K2LiScBr6 (space group I4/m)
functional: PBEsol
remark: doubtful
harmonic mean of the directional hole effective masses: 1.586 m0

Ti$_{2}$Ga (space group Cmcm, orthorhombic), +1.5% shear strain between [001] and [100]
functional: mBEEF
remark: doubtful: the average over energy may be far from the value at the Fermi level itself, and can even change the other way
electronic density of states near the Fermi level (within about 0.2 eV): 0.895 states/eV per atom